According to r²SCAN+rVV10, BaGd2Se4 (Pnma, No. 62) (at 600 K) has a 50% thermal conductivity accumulation frequency at 100 nm grain size of 44 1/cm and a 90% thermal conductivity accumulation frequency at 100 nm grain size of 102 1/cm. According to r2SCAN meta-GGA, CuBO2 (I-42d, No. 122) has a frequency of the strongest Raman-active phonon of 147 1/cm, an area percentage of the strongest Raman peak of 57, a Raman scattering efficiency S of the strongest mode of 190 ×10⁻⁹ per cm per sr, a Raman efficiency (total) of 340 ×10⁻⁹ per cm per sr and an average electronic permittivity ε_el of 4.32. According to r²SCAN + SOC, holes in In2Te5(I) (Cc) (remark: The undoped crystal's own electrons and holes change the coefficient by 10 μV/K or more up to 10¹⁸ per cm³ at 900 K, and the second set's often at heavier doping and lower temperature too. Those values hang on the gap, and on giving electrons and holes the same relaxation time. r2SCAN usually makes a gap too narrow. HSE06 gives these bands a gap of 1.22 eV) has a S (600 K, doping 1e+18 cm⁻³) of 661 μV K⁻¹, a S (600 K, doping 1e+19 cm⁻³) of 463 μV K⁻¹, a S (600 K, doping 1e+20 cm⁻³) of 267 μV K⁻¹ and a S (600 K, doping 1e+21 cm⁻³) of 87 μV K⁻¹. According to HSE06 + SOC, hole carriers in rubidium hexafluorozirconate (P-3m1, No. 164) (remark: The holes are so heavy that they may hop rather than move in bands, which the calculation assumes) has a S (900 K, doping 1e+18 cm⁻³) of 950 μV K⁻¹, a S (900 K, doping 1e+19 cm⁻³) of 752 μV K⁻¹, a S (900 K, doping 1e+20 cm⁻³) of 553 μV K⁻¹ and a S (900 K, doping 1e+21 cm⁻³) of 355 μV K⁻¹. At the PBEsol + SOC level, HfVSi (P4/nmm, No. 129) shows a resistivity at 300 K with current parallel to a of 15 micro-ohm cm and a resistivity parallel to c at 300 K of 31 micro-ohm cm. At the r2SCAN meta-GGA level, Zr6AlTe2 (P-62m, No. 189) shows an average self-force constant of Zr of 124 N/m, an average self-force constant of Al of 168 N/m and an average self-force constant of Te of 147 N/m. At the r²SCAN+rVV10 level, PbFCl-type calcium hydride bromide (at 300 K) shows a median free path of the heat carriers of 17 nm, a median group speed of heat-conducting phonon modes of 2.5 km/s and a median lifetime of the phonons responsible for heat conduction of 6.6 ps. At the r²SCAN+rVV10 level, BaAl2Te2Se2 (Cccm, No. 66) (at 300 K) shows a lattice thermal conductivity of 1.5 W m-1 K-1, a monoisotopic lattice thermal conductivity of 1.5 W m-1 K-1, a lattice thermal conductivity κ_L for 100 nm grains of 1.1 W m-1 K-1, a thermal diffusivity due to phonons of 1.3 mm²/s, a volumetric heat capacity at constant volume of 1.20 MJ/(m³ K) and a heat-capacity-weighted anharmonic linewidth (% of frequency) of 1.8. At the r2SCAN meta-GGA level, La3NS3 (Pnma, No. 62) shows an energy above the hull (EAH) of 0.0 meV atom⁻¹, a cohesive energy of 5.98 eV/atom and a ρ of 5.14 g/cm^3. According to r2SCAN meta-GGA, Hg3BeTe4 (I-42m, No. 121) has a hole effective mass in the Fröhlich model of 0.29 m0 and an electron Fröhlich mass of 0.045 m0. At the r2SCAN meta-GGA level, BaPd2S4 (P21/m) shows an rms atomic displacement of barium per Cartesian direction at 298 K of 0.117 Å, an rms atomic displacement of palladium per Cartesian direction at 298 K of 0.092 Å and an rms atomic displacement of sulfur per Cartesian direction at 298 K of 0.101 Å. According to r²SCAN+rVV10, MnGa2Te3S (P1) (at 300 K) has a lattice thermal conductivity of 5.1 W m-1 K-1, a monoisotopic lattice thermal conductivity of 5.2 W m-1 K-1, a lattice thermal conductivity κ_L for 100 nm grains of 2.7 W m-1 K-1, a thermal diffusivity due to phonons of 3.7 mm²/s, a volumetric heat capacity at constant volume of 1.37 MJ/(m³ K) and a heat-capacity-weighted anharmonic linewidth (% of frequency) of 1.1. At the r²SCAN+rVV10 level, As2Se2S (C2/m, No. 12) (at 300 K) shows a κ_L along a in a single 100 nm grain of 0.46 W m-1 K-1, a single-grain lattice thermal conductivity κ_l (b axis, 100 nm grain) of 2.5 W m-1 K-1 and an intragrain lattice thermal conductivity along c for a grain size of 100 nm of 0.65 W m-1 K-1. At the r2SCAN meta-GGA level, Al2GeO4 (Ama2, No. 40) shows an average self-force constant of Al of 449 N/m, an average self-force constant of Ge of 203 N/m and an average self-force constant of O of 281 N/m. According to r²SCAN + SOC, hole carriers in BaBi2O4 (R-3m, No. 166) has a S (300 K, doping 1e+18 cm⁻³) of 670 μV K⁻¹, a S (300 K, doping 1e+19 cm⁻³) of 472 μV K⁻¹, a S (300 K, doping 1e+20 cm⁻³) of 275 μV K⁻¹ and a S (300 K, doping 1e+21 cm⁻³) of 93 μV K⁻¹. At the r²SCAN + SOC level, hole carriers in Yb4Mg3H14 (P-62m, No. 189) (remark: The undoped crystal's own electrons and holes change the coefficient by 10 μV/K or more up to 10¹⁹ per cm³ at 300 K, up to 10²¹ at 600 K and up to 10²¹ at 900 K, and the second set's often at heavier doping and lower temperature too. Those values, of which some even have their sign reversed, hang on the gap, and on giving electrons and holes the same relaxation time. r2SCAN usually makes a gap too narrow. HSE06 gives these bands a gap of 1.83 eV; The holes are so heavy that they may hop rather than move in bands, which the calculation assumes) shows a S (900 K, doping 1e+18 cm⁻³) of -238 μV K⁻¹, a S (900 K, doping 1e+19 cm⁻³) of -239 μV K⁻¹, a S (900 K, doping 1e+20 cm⁻³) of -246 μV K⁻¹ and a S (900 K, doping 1e+21 cm⁻³) of -305 μV K⁻¹. According to r2SCAN meta-GGA, HoPS (Pnma, No. 62) has a Ho-projected mean phonon frequency of 112 1/cm, a P-projected mean phonon frequency of 271 1/cm and a S-projected mean phonon frequency of 260 1/cm. At the r²SCAN+rVV10 level, BaSbBr (P21/m) shows an average self-force constant of Ba of 70 N/m, an average self-force constant of Sb of 78 N/m and an average self-force constant of Br of 43 N/m. According to r2SCAN meta-GGA, BaCa2Y6O12 (P-6) (at 300 K) has a 3rd-order/2nd-order force ratio in percent for thermal displacements with classical statistics of 15, a percent of heat-carrying phonon scattering due to four-phonon processes of 6 and a 100 × κ_C/(κ_P + κ_C) of 17. At the r2SCAN meta-GGA level, Zr2TiSnO8 (P2, No. 3) (remark: signs depend on the cell's orientation) shows a d34 of -3.2 pC/N and a d36 of 5.9 pC/N. According to r2SCAN meta-GGA, Ca2MnN3 (C2/c, No. 15) has an rms atomic displacement of calcium per Cartesian direction at 298 K of 0.089 Å, an rms atomic displacement of manganese per Cartesian direction at 298 K of 0.065 Å and an rms atomic displacement of nitrogen per Cartesian direction at 298 K of 0.097 Å. According to r2SCAN meta-GGA, CsNdO2 (P63/mmc, No. 194) has a Frohlich constant for electrons of 2.44, an electron polaron binding energy of 134 meV, a polaron effective mass m*_p (electron) of 0.89 m0 and a mean LO phonon frequency ω_LO of 53 meV. According to r2SCAN meta-GGA, β-Si3N4 (P63/m) (at 600 K) has a 3rd-order/2nd-order force ratio in percent for thermal displacements with classical statistics of 15, a percent of heat-carrying phonon scattering due to four-phonon processes of 5 and a 100 × κ_C/(κ_P + κ_C) of 1. At the r2SCAN meta-GGA level, Sr2Cu2CoO2Se2 (I4/mmm) shows an upper limit of the phonon spectrum of 590 1/cm, a maximum longitudinal phonon frequency at the Gamma point of 517 1/cm, an arithmetic mean of the phonon frequencies of 177 1/cm, a Debye temperature from the mean lattice vibrational frequency of 340 K, a largest gap in the vibrational density of states (VDOS) of 0 1/cm and a phonon zero-point energy E_ZP of 32.9 meV atom⁻¹.